Compound & Space group & Functional & Result \\
\hline
(100)-oriented Cs$_2$Hg$_3$Sn$_2$ surface & I2$_1$3, No. 199 & DFT-r2SCAN & surface energy 0.24 J/m² \\
VMoS$_4$F & P1, No. 1 & r2SCAN+rVV10 & volume 17.6 Å³ per atom \\